DFT results

* InTaF8 in Cmmm: r²SCAN+rVV10 enthalpy of formation -3.15 eV atom⁻¹
* C1 Mo1 N2 Nb2 in Amm2: r2SCAN enthalpy of formation -0.91 eV atom⁻¹
* Mn1 N4 Ti3 in Pm-3m: r2SCAN enthalpy of formation -1.61 eV atom⁻¹
* Ga2TiO5 in Cmcm: r²SCANh enthalpy of formation -2.54 eV atom⁻¹
* Y2HfN3 in Immm: r2SCAN enthalpy of formation -1.96 eV atom⁻¹
* C3 Ca1 Eu4 P2 in Pnma: r2SCAN enthalpy of formation -0.78 eV atom⁻¹
* La3MnAlS7 in P63: r2SCAN enthalpy of formation -2.08 eV atom⁻¹
* Ge1 S1 Sn1 Te1 in R3m: r²SCAN+rVV10 enthalpy of formation -0.22 eV atom⁻¹
* Mn1 O1 in P42/mnm: r2SCAN enthalpy of formation -1.87 eV atom⁻¹ [measured: Mn1 O1 (Fm-3m): formation enthalpy = -90 kcal/mol]
* GaTa2Te2 in C2/m: r2SCAN enthalpy of formation -0.33 eV atom⁻¹
* Hf2TiAu2C2 in R-3m: r2SCAN enthalpy of formation -0.79 eV atom⁻¹
* CoZn in I41/amd: r2SCAN enthalpy of formation 0.05 eV atom⁻¹